Sc2BGe2 (I4/mmm, #139) by DFT-PBE -> density 4.280 g/cm³, mean distance to the nearest neighbour 2.253 Å, lattice constant a 3.867 Å, lattice constant c 12.76 Å
tungsten by DFT-PBEsol -> density 19.46 g/cm³, mean distance to the nearest neighbour 2.732 Å, lattice constant a 3.154 Å, mean distance from the W site to its 8 nearest neighbours 2.732 Å; vs experiment: density 19.4 g/cm³ (bcc, 293 K), a = 3.16 Å (bcc, 298 K)
Rb3TaNb2O9 (Cm, #8) by DFT-PBEsol -> density 6.385 g/cm³, mean distance to the nearest neighbour 2.087 Å, lattice constant a 5.734 Å, lattice constant b 17.17 Å, lattice constant c 4.052 Å, β of the conventional cell 90.13 °
ZrNbC2 (R-3m, #166) by DFT (r2SCAN) -> density 7.137 g/cm³, mean distance to the nearest neighbour 2.285 Å, lattice constant a 3.248 Å, lattice constant c 31.81 Å, mean distance from the Zr site to its 6 nearest neighbours 2.330 Å